Computed values

Ta$_3$Ru in Immm, No. 71 by HISS → calculated VBM–CBM gap 0.0 eV
Ag2CuAl6 in P-3m1 by rVV10 → calculated VBM–CBM gap 0.0 eV
ordered In$_{0.5}$Ga$_{0.5}$P$_{0.25}$Sb$_{0.75}$ in R3m, No. 160 by DFT (PBEsol) → Debye temperature derived from elastic moduli 239.4 K
NbMoCuAl$_3$ in R3m, No. 160 by PET-OMAD-S (machine-learned potential) → softest optical mode frequency at q = 0 (negative if unstable) 102.1 cm-1
Bi$_2$N in R$\bar{3}$m, No. 166 by r²SCAN+D3(BJ) → average volume per atom 21 A^3/atom
Mn$_7$S$_3$Te$_4$ in Imm2, No. 44 by BLYP (remark: not the ground state; doubtful: it includes the strain energy of another functional's geometry) → ΔH$_f$ -0.4 eV per atom
chalcopyrite copper aluminum ditelluride, -1.5% isotropic strain within the (100) plane by r2SCAN meta-GGA → softest optical mode frequency at q = 0 (negative if unstable) 59.46 cm-1
tetragonal yttrium disilicide by DFT-LDA → average DOS within approximately ±0.2 eV of the Fermi level 0.410 states/eV per atom
MgAg$_2$SnS$_4$ in I$\bar{4}$, No. 82 by r2SCAN meta-GGA → average volume per atom 24 A^3/atom
Al$_4$InP$_3$Se$_3$ in Pmm2, No. 25 by r2SCAN meta-GGA (remark: without LO-TO splitting) → highest phonon wavenumber at q = 0 (without LO–TO splitting) 458 cm-1
ordered CdS$_{0.5}$Te$_{0.5}$ in Cm, No. 8 by DFT (PBEsol) → average volume per atom 24 A^3/atom
Rb$_2$VF$_4$ in I4/mmm, No. 139, +1% isotropic strain within the (001) plane by WC → magnetization M 0.0 μ_B/atom
ordered Mn$_3$In$_{0.5}$Ga$_{0.5}$C in Fm$\bar{3}$m, No. 225, uniaxially strained by +2% along [001] by AM05 → average DOS within approximately ±0.2 eV of the Fermi level 1.035 states/eV per atom, spin polarisation of the electronic states near the Fermi level -11.96 %, maximum local spin moment 2.876 μB
Fe$_2$PtPd in Cmmm, No. 65 by PET-OMat-S (machine-learned potential) (remark: without LO-TO splitting) → highest phonon wavenumber at q = 0 (without LO–TO splitting) 268 cm-1
ordered Sc$_{0.25}$In$_{0.25}$Ga$_{0.5}$N in I$\bar{4}$, No. 82, keeping the YInGa$_2$N$_4$ lattice by GW (G₀W₀@HSE06) → calculated lowest direct band-gap energy E$_{dir}$ 2.962 eV
FrCsAgScCl$_6$ in F$\bar{4}$3m, No. 216 by HSE06 hybrid DFT → calculated VBM–CBM gap 4.9 eV
CaLuTeSe in R3m by HSE06 hybrid DFT (remark: doubtful: it includes the strain energy of another functional's geometry) → ΔH$_f$ -1.7 eV per atom
MgCd$_2$Te$_3$ in Cmc2$_1$, No. 36, uniaxially strained by -2.25% along [001] by r2SCAN meta-GGA → a 13.92 Å, b-axis lattice constant 8.038 Å, cell length c 7.389 Å, D$_{calc}$ 5.077 g/cm3, mean nearest-neighbour distance 2.799 Å, minimum first-shell distance around Mg 2.779 Å
Ru5Ir in P-62m by HSE06 hybrid DFT (remark: doubtful) → average DOS within approximately ±0.2 eV of the Fermi level 0.631 states/eV per atom
Au3Cu in Pm-3m, +1.2% shear strain between [110] and [001] by EAM (force field) (remark: without LO-TO splitting) → highest phonon wavenumber at q = 0 (without LO–TO splitting) 173 cm-1
InSnP in F-43m by HSE06 hybrid DFT → average volume per atom 27 A^3/atom
Hg$_3$SSe$_2$ in I$\bar{4}$m2, No. 119 by DFT (PBEsol) → average volume per atom 28 A^3/atom
SnTaNbO$_6$ in Cm, No. 8, -1% isotropic strain within the (001) plane by HSE06 hybrid DFT (remark: doubtful: two programs disagree under PBEsol) → longest Sn–X distance (X = first-shell neighbor) 3.064 Å
Cs$_2$CaS$_2$O$_8$ in R$\bar{3}$m, No. 166 by MACE-MPA-0 (machine-learned potential) → ΔH$_f$ -2.1 eV per atom